Formula, Symmetry, System, Method, Remark, Electron band mass [m₀]
NaInI4, I-4, -, DFT (PBEsol), -, 0.65
GeIBr2, C2/m, -, r²SCAN+rVV10, -, 1.08
Nb2MoO8, Cm, -, PBEsol+U, -, 1.04
lithium thallium aluminum chloride LiTl2AlCl6, Fm-3m, -, LDA (VWN), doubtful, 0.41
Li2YSbSe4, P2/m, -, DFT-LDA, doubtful, 0.34
Al3BP3Sb, Amm2, -, TASK, -, 0.37
ordered NaAlS1.5Se0.5, C2, -, MGGAC, -, 0.39
Rb3SbF6, R3, -, MGGAC, doubtful, 2.07
Ag3NbO4, Imm2, -, DFT (PBEsol), -, 0.49
Ca2PbCl6, C2/m, -, rVV10, -, 0.83
cesium magnesium silver telluride CsMgAgTe2, I-4m2, -, HSE06 hybrid DFT, -, 0.19
K4HCl2Br, P2/m, -, vdW-DF-cx, doubtful, 0.93
BaBS3, P1, -, mBEEF, -, 1.21
Zn2SiO4, Cmmm, -, DFT (PBEsol), -, 0.25
AgInCl3Br, P1, -, DFT (PBEsol), -, 0.48
ordered Ba0.5Ca0.5Ge2S5, P1, -, DFT (PBEsol), -, 0.37
KRbLaYTe2S2, P2/m, -, HSE06 hybrid DFT, doubtful, 0.47
ordered NaBa0.25Sr0.75As, P-43m, -, r2SCAN meta-GGA, -, 0.21
ordered Al0.5Ga0.5OCl, Pmm2, -, vdW-DF3-opt1, -, 0.41
SnSi5C6, P3m1, -, r²SCAN+D3(BJ), -, 0.46
Cu2GeS2Te, Imm2, -, HSE06 hybrid DFT, -, 0.26
lanthanum bismuth aluminum oxide LaBiAl2O6, I4mm, -, PBEsol+D3(BJ), -, 0.33
KCoS2, R3m, -, DFT (PBEsol), -, 0.48
half-Heusler TiIrSb, -, -, DFT (PBEsol), -, 0.63
Sr3AsClBr2, P4/mmm, -, r2SCAN meta-GGA, -, 0.41
AlBAs2, P-4m2, on the lattice of AlBP2, DFT-LDA, -, 0.39
ordered Cd0.5Zn0.5Al0.5In1.5O4, R3m, -, r²SCAN+rVV10, -, 0.24
Sr5S4Se, C2/m, -, DFT (PBEsol), doubtful, 0.39
barium titanium oxide Ba3Ti2O7, I4/mmm, -, r²SCAN+D3(BJ)-ATM, -, 0.68
Tl3SeCl, C2/m, -, r2SCAN meta-GGA, -, 0.40
Rb2YScSe2S2, P2/m, -, DFT (PBEsol), doubtful, 0.58
CdZn3Se3Te, Cm, -, DFT (PBEsol), -, 0.07